Calculated properties

formula  space group  case  functional  remark  result
amorphous Ga2O3  -  Ga atom (bonded to 4 O; 3.96 Å from the defect) at an O vacancy (charge 0; the missing O was bonded to 4 Ga; nearest metals Ga at 1.2 Å, Ga at 1.7 Å, Ga at 2.2 Å, Ga at 2.5 Å and Ga at 3.5 Å)  r²SCAN  not checked against measurements; a learned potential made the glass; with the core hole its sign may differ  Ga 1s XPS binding energy shift (initial-state approximation) referenced to the mean of all Ga sites in the defect-free film 0.37 eV; initial-state gallium 1s core-electron binding energy minus that of the same atom without the defect -0.01 eV
amorphous In-Ga-Zn oxide (In:Ga:Zn = 2:3:1)  -  24 In atoms, defect-free, quenched sample 3  HSE06 on r2SCAN geometries  such values missed their lab check, which had only other elements; a learned potential made the glass  mean absolute C_Q(¹¹⁵In) (all sites) 216 MHz; average absolute ¹¹⁵In NQCC (C_Q) across the 3 sites bonded to 5 O atoms 315 MHz; average absolute ¹¹⁵In NQCC (C_Q) across the 19 sites bonded to 6 O atoms 189 MHz
zircon (ZrSiO₄)  -  Au_Zr  r2SCAN with HSE06 band edges  -  ZPL of the conduction-band-to-defect transition (initial charge state -1) 3.61 eV; reorganization energy for electron capture by the q = -1 defect 1.02 eV; average phonon energy for electron capture in charge state -1 86 meV; HR factor S, lower limit (e⁻ capture, charge state -1) 11.9; classical CC-diagram barrier to nonradiative electron trapping by a defect of charge -1 1.63 eV; emission FWHM at 300 K for electron capture in charge state -1 0.72 eV
CaF2  Fm-3m  interstitial Pt  r²SCAN  this charge state isn't settled  r_min(Pt–F), charge state q = +2 2.22 Å
a-In-Zn-O (cation ratio In:Zn = 5:1)  -  In atom (bonded to 6 O; 2.68 Å from the defect) at an O vacancy holding one H (charge -1; as H on metal; the missing O was bonded to 4 In; nearest metals In at 2.0 Å, In at 2.2 Å, In at 2.3 Å, In at 2.4 Å and Zn at 3.3 Å)  HSE06 on r2SCAN geometries  such values missed their lab check, which had only other elements; a learned potential made the glass; it may ionize in a larger cell; metals trap two of the electrons, and in HSE06 such forms are almost never as stable as charge +1  C_Q(¹¹⁵In) -71 MHz
N on Si's site near the interface of SiO2 on Si(001) (model 3)  -  0.8 Å into the a-SiO₂ from interface 1  r²SCAN  one site in one model; includes a wider rearrangement of the stack; its rebonding leaves an atom further out short of a bond; the same calculation in HSE06 missed its lab check  trap energy E_T − E_V for the +1/0 transition, referenced to the Si valence band 0.12 eV; trap energy E_T − E_V for the 0/-1 transition, referenced to the Si valence band 0.64 eV
amorphous Si₃N₄ slab bearing 4.3 NH₂ and 4.3 NH per square nanometer of surface  -  band of the symmetric N-H stretch of weakly hydrogen-bonded NH2 bonded to Si (one mode per cell) at the reacting site after the step N-H* + Hf(NMe2)4 → N-Hf(NMe2)3* + HNMe2, cell area 1.2 nm²  PBEsol  one small patch, and a learned potential made the glass; the product may have lower forms  mean length of the bonds involved in the stretch 1.027 Å
TiSi  Pnma  dissolved In, rich limits set by the pure elements or spontaneous vacancies, ignoring other compounds  r²SCAN  not checked against measurements  equilibrium activation energy for diffusion by the interstitial mechanism, relative to its most stable site (Ti-rich limit) 7.44 eV; equilibrium activation energy for diffusion by the interstitial mechanism, relative to its most stable site (Si-rich limit) 5.83 eV
gas-phase protonolysis TS for SiH₂ClOCH₃ + CH₃OH → SiH₂(OCH₃)₂ + HCl  -  reaction path with spin multiplicity 1  ωB97X-D3(BJ)  -  d(Si–Cl) of the breaking bond 2.53 Å; Mayer bond index of the breaking Si···Cl bond 0.56; d(H–O) of the breaking bond 1.03 Å; Mayer bond index of the breaking H···O bond 0.75; distance between the Si and O atoms of the bond being made 1.83 Å; MBO of the forming Si–O bond 0.69
(111) surface of TiN with a full NH overlayer where the next nitrogen layer would lie  -  Cl atom (bonded to B; accepting 2 H bonds from N; one of 3 alike) of intact adsorbed BCl3, adsorbate coverage of 1.08 per nm²  r2SCAN+rVV10  an idealized termination  bond distance R(Cl–B) 1.90 Å; min. accepted H-bond length (H···A, donor N) 2.24 Å; vertical distance above the highest heavy atom of the adsorbate-free surface 2.7 Å
a-In-Zn-O (cation ratio In:Zn = 1:5)  -  O atom (bonded to 2 In and 2 Zn; 3.25 Å from the defect) at an O vacancy with one H 2.2 Å away (charge -1; as H on metal; the missing O was bonded to 4 Zn; the metals nearest to the vacant site are Zn at 1.6 Å, Zn at 1.6 Å, Zn at 1.9 Å, Zn at 2.3 Å and Zn at 3.4 Å)  r²SCAN  not checked against measurements; a learned potential made the glass; it may ionize in a larger cell; metals trap two of the electrons, and in HSE06 such forms are almost never as stable as charge +1; without the cell's charged background, about 0.2 eV higher per unit of positive charge; with the core hole its sign may differ  O 1s XPS binding energy shift (initial-state approximation) referenced to the mean of all O sites in the defect-free film 0.02 eV; initial-state oxygen 1s core-electron binding energy minus that of the same atom without the defect -0.10 eV
(2×1) phase of Cl-covered Ge(001)  -  reaction Ge2H6(g) + Cl* → GeH3* + GeH3Cl(g) (exchange with a surface group; the two bonds swap partners) at a surface Ge atom, 2.56 nm² surface cell  ωB97M-V//r2SCAN+rVV10  not checked against measurements  pre-reaction adsorption energy, negative when bound -0.28 eV; net reaction energy including product desorption, from separated reactants to separated products -0.45 eV; energy of the adsorbed products relative to the separated reactants, before desorption -0.80 eV; energy required to desorb the gaseous product 0.35 eV
one Pt atom on free-standing single-layer 1H-MoS₂ with 2 S vacancies at nearest separation across the two faces, at +4% (tensile) biaxial strain  -  at its landing site  r2SCAN+rVV10  -  q_Bader(Pt) -0.48 e; Hirshfeld spin population of Pt, N↑ − N↓ 0.00 μ_B; total spin magnetic moment 0.0 μ_B; r_min(Pt–Mo) 2.60 Å
reaction Al(CH3CH(CH2)CH3)2(acac)* → Al(CH3CH(CH2)CH3)(acac)* + CH3CH(CH2)CH3* on Al-terminated NiAl(100)  -  acac: acetylacetonate  optB88-vdW//rev-vdW-DF2  the same calculation in rev-vdW-DF2 missed its lab check  forward barrier E_a,fwd, referenced to the adsorbed reactant 0.47 eV; transition-state energy relative to the gas-phase reactant -3.15 eV
α-quartz silica  -  Sn_Si–Hf_Si complex, charge +1, spin 1/2, about C1 symmetry, nucleus: O with 1 Si at 1.62 Å and 1 Hf at 1.92 Å, 2.56 Å from the atom with the most spin  HSE06  -  isotropic part of the ¹⁷O hyperfine tensor -14.9 MHz; uniaxial hyperfine constant b of the oxygen-17 nucleus (A∥ = a + 2b) -7.81 MHz; e²qQ/h for ¹⁷O -2.80 MHz; η_Q 0.15; local spin population from Voronoi analysis 0.042 electrons; s-projected spin magnetization within the atom's PAW sphere 0.002 electrons
monoclinic HfO2  P21/c  Al on Hf's site next to interstitial Cu, charge +2, atom: Al with 6 O at 1.84 to 2.19 Å and 1 Cu at 2.52 Å, part of the defect  HSE06 ΔSCF on r2SCAN geometries  such values missed their lab check, which had only other elements  Al 2p BE shift referenced to the aluminum-on-hafnium defect with charge -1 0.67 eV